| Crystal | Symmetry | Case | Method | Remark | Result |
|---|---|---|---|---|---|
| trigonal SrYAu2Zn2 | No. 164 | - | DFT-r2SCAN | - | density of states within about 0.2 eV of the Fermi level 0.615 states/eV per atom |
| triclinic ordered MoSe1.5Te0.5 | No. 2 | - | OFR2 | doubtful: it includes the strain energy of another functional's geometry | formation energy -0.6 eV per atom |
| (100)-oriented tetragonal CuIn2AsS2 surface | No. 119 | 6.1 Å film | MACE-MPA-0+D3(BJ) (machine-learned potential) | - | surface energy 0.7 J/m² |
| tetragonal MgTiZn6 | No. 123 | point defect Cd_Mg, 1 in 4 | r²SCAN+SOC | doubtful: it includes the strain energy of another functional's geometry | substitution energy 0.5 eV |
| monoclinic Ni4Fe4CoPd5 | No. 6 | - | PBEsol+DMFT | - | largest lasting moment of a d shell in the paramagnet 2.524 μB; largest instantaneous moment of a d shell 2.767 μB |
| hexagonal MgHf2C | No. 194 | - | DFT (LDA) | - | density of states within about 0.4 eV of the Fermi level 0.663 states/eV per atom |
| (10-10)-oriented trigonal Sc3RuPt2 surface | No. 164 | 15.8 Å film | GAM | - | work function 3.4 eV |
| tetragonal TaRu5Si4 | No. 123 | - | PET-OMAD-S (machine-learned potential) | - | shear modulus (Hill average) 87.95 GPa; Young's modulus (Hill average) 236.0 GPa; elastic constant C11 407.5 GPa; elastic constant C12 128.7 GPa; elastic constant C13 208.3 GPa; elastic constant C33 325.9 GPa |
| cubic CsKSiH6 | No. 216 | - | DFT-r2SCAN | - | electron effective mass 0.45 electron masses |
| Sb3AsS6 | - | sheet | DFT-r2SCAN | doubtful: it relaxed to a cell whose proportions differ from the given one's by over 8% | ionization energy 5.7 eV |
| CsRb4I5 | R-3m | (11-20) surface, 7.8 Å film | SG4 | doubtful: it includes the strain energy of another functional's geometry | surface energy 0.1 J/m² |
| tetragonal Sc5Rh4Sn | No. 123 | neutral point defect Rh_Sc (site 3 of 3), 40-atom cell | DFT-PBEsol | - | density of states within about 0.4 eV of the Fermi level 0.475 states/eV per atom |
| tetragonal LaY2In | No. 119 | - | vdW-DF-cx | - | density of states within about 0.2 eV of the Fermi level 1.259 states/eV per atom; mean Fermi velocity 2.613 10⁵ m/s |
| (100)-oriented orthorhombic TaNb2Ru5 surface | No. 55 | 13.5 Å film | DFT-HSE06 | - | density of states within about 0.2 eV of the Fermi level 0.332 states/eV per atom |
| ScOBr | - | point defect Zr_Sc in a sheet, 1 in 8 | DFT-r2SCAN | - | net spin moment of the cell 1 μB; largest spin moment on one atom 0.372 μB |
| (110)-oriented tetragonal Rh2Pt3 surface | No. 139 | 3.9 Å film | r²SCAN+SOC | - | work function 5.6 eV |